DFT results

Calculations on a C atom (bonded to 2 H, N and C) of intact adsorbed (3-aminopropyl)triethoxysilane on amorphous SiO$_2$ after drying, with 1.4 free OH/nm² and exposed, strained Si centers (coverage = 0.69/nm2) with HSE06 ΔSCF on r²SCAN+rVV10 geometries (remark: not checked against measurements; one small patch, and a learned potential made the glass; the surface is metastable, as it has a lower form) yield a core-level C 1s binding-energy shift (relative to C bonded to 2 H, N and C in gaseous APTES) of 1.47 eV. With HSE06 ΔSCF on r²SCAN+rVV10 geometries, we obtain for a C atom (bonded to 3 H and Si; one of 2 alike) of intact adsorbed SiMe2(NMe2)2 on fluorinated monoclinic HfO2(001), with 7.6 bridging F per nm² (coverage 0.95 per nm²) (remark: not checked against measurements; one of several forms of this termination; the surface is metastable, as it has a lower form) a C 1s core-level shift with respect to C bound to 3 H and Si in gaseous bis(dimethylamino)dimethylsilane of 0.37 eV.